At the rev-vdW-DF2//r2SCAN+rVV10 level, the reaction Mo(CO)6 → Mo(CO)5* + CO* on clean (100)-oriented TiN surface (1.16 nm² cell) (remark: not checked against measurements) shows a reaction energy from the separated reactants to the adsorbed products, with the surface annealed of -1.81 eV.

At the ωB97M-V//r2SCAN+rVV10 level, the reaction [C4H9S]* + ZrCl4 → Cl* + [C4H9S]ZrCl3 at a full inhibitor layer of butanethiol (bound by BuSH + OH* → C4H9S* + H2O; 3.3 per nm²) on amorphous HfO₂ surface with an OH density of 6.7 nm⁻² (1.19 nm² cell) (remark: not checked against measurements; one patch of a glass that a learned potential made) shows a ΔE, separated reactants → separated products of 0.39 eV.

According to optB88-vdW//r2SCAN+rVV10, the reaction [C6H5N]* + Hf(NMe2)4 → NMe2* + [C6H5N]Hf(NMe2)3 (Hf(NMe2)4 = tetrakis(dimethylamido)hafnium) at a full inhibitor layer of aniline (bound by aniline → C6H6N* + ½ H2; 4.0 per nm²), less one molecule per cell, on Ru(0001) with a (2×2) overlayer of 0.25 ML O in hcp hollow sites (1.76 nm² cell) (remark: not checked against measurements) has a ΔEr for forming the adsorbed products from the non-interacting reactants of 0.82 eV.

At the r2SCAN+rVV10 level, the reaction O-[C3H9Si]* + Y(MeCp)3 → O-Y(MeCp)2* + [C3H9Si]MeCp (Y(MeCp)3 = tris(methylcyclopentadienyl)yttrium) at a full inhibitor layer of (dimethylamino)trimethylsilane (bound by SiMe3(NMe2) + H* → SiC3H9* + C2H7N; 2.8 per nm²), less one molecule per cell, on amorphous SiO₂ surface with an OH density of 4.1 nm⁻² (1.45 nm² cell) (remark: not checked against measurements; one patch of a glass that a learned potential made; the slab has a lower form) shows a ΔEr for forming the adsorbed products from the non-interacting reactants of 0.34 eV and a ΔE, separated reactants → separated products of 0.23 eV.